DFT results

We ran HSE06 on O on P's site next to Si on Ga's site in zinc-blende GaP [F-43m] (charge +1, spin 1/2, about Cs symmetry, nucleus: P with 4 Ga at 2.33 to 2.38 Å, 2.33 Å from the atom with the most spin, mean of 2 alike) (remark: this charge is never the stable one; the isotropic part lacks core polarization) and found that its principal ³¹P hyperfine value (smallest in size) is 22.1 MHz, its principal ³¹P hyperfine value (middle in size) is 24.4 MHz and its principal ³¹P hyperfine value (largest in size) is 51.2 MHz. When P on C's site next to Sc on Si's site in 4H-SiC [P63mc] (4H polytype, charge +1, spin 1/2, on the quasi-cubic site of C and the quasi-cubic site of Si, about Cs symmetry, nucleus: P with 3 Si at 2.14 to 2.16 Å and 1 Sc at 2.43 Å, part of the defect, 3.32 Å from the atom with the most spin) is calculated with HSE06 (remark: the isotropic part lacks core polarization), the principal ³¹P hyperfine value (smallest in size) is -3.34 MHz, the principal ³¹P hyperfine value (middle in size) is -3.78 MHz and the principal ³¹P hyperfine value (largest in size) is 5.29 MHz.